Simulation summary

DFT-r2SCAN run on Si monovacancy near the interface between Si2N2O and Si(001), 2.3 Å into the Si from interface 1, at a site bonded to 4 Si, Fermi level at the VBM of Si, against Si (remark: one site in one model; includes a wider rearrangement of the stack; not checked against measurements) finished: defect formation energy in charge state 0 = 2.99 eV
RPBE run on cubic Ni (space group Fm-3m), interstitial phosphorus diffusion, ferromagnetic, at the highest saddle for diffusion in three dimensions, P next to 6 Ni finished: vibrational quantum of P for the lower of two modes orthogonal to the reaction coordinate (rigid host) = 41 meV, energy ħω of the higher of the two P modes transverse to the diffusion path (frozen lattice) = 73 meV